Simulation summary

WC gives cubic CmCd$_3$O$_4$ (space group Pm$\bar{3}$m) (remark: doubtful: it includes the strain energy of another functional's geometry) an energy of mixing from CmO and CdO in the Fm-3m structure of -64.27 meV/atom.

LDA+U+SOC gives cubic Cm$_3$CdO$_4$ (space group Pm$\bar{3}$m) (remark: not the ground state; doubtful: it includes the strain energy of another functional's geometry) an energy of mixing from CmO and CdO in the Fm-3m structure of -12.10 meV/atom.